DFT-r2SCAN predicts that SnSiO4 (I41md) (remark: doubtful: it includes the strain energy of another functional's geometry) has an energy relative to the composition-weighted average of SnO2 and SiO2 in their P42/mnm forms of 138.7 meV atom⁻¹.